Simulation summary

amorphous InGaZnO4 (cooled at 3 K/ps), O vacancy holding one H (charge 0; as H on metal; the missing O was bonded to 2 In and 1 Ga; nearest metals Ga at 1.7 Å, In at 2.0 Å, In at 2.4 Å, Ga at 3.3 Å and Zn at 3.4 Å); HSE (remark: not checked against measurements; a learned potential made the glass; it may ionize in a larger cell); energy of charge state q minus the mean energy of states q−1 and q+1 (q is never stable when positive): 1.16 eV
pristine Mo(110), band of the antisymmetric N-C stretch of CH3 bonded to N (mixed with the rock of CH3 bonded to N; one mode per cell) at the reacting site before the step NMe2* → MeN=CH2* + H* (earlier: NMe2 is adsorbed alone), 1.1 nm² cell; rev-vdW-DF2; bond length averaged over the stretching bonds: 1.474 Å